B on Ga's site next to Li on Ga's site in wurtzite GaN in P63mc (charge -1, spin 1/2, about C1 symmetry) was studied in HSE06, where its net spin magnetization summed over all B sites equals -0.01 electrons, its net spin magnetization summed over all Ga sites equals 0.00 electrons, its net spin magnetization summed over all Li sites equals 0.02 electrons and its net spin magnetization summed over all N sites equals 1.00 electrons.

Boron on the nitrogen site complexed with a beryllium-for-boron substitution in hexagonal BN (experimental lattice parameters, q = 0, S = 1/2, approximately Cs symmetry) was studied in HSE06, where its net spin magnetization summed over all B sites equals 0.72 electrons, its net spin magnetization summed over all Be sites equals 0.09 electrons and its net spin magnetization summed over all N sites equals 0.19 electrons.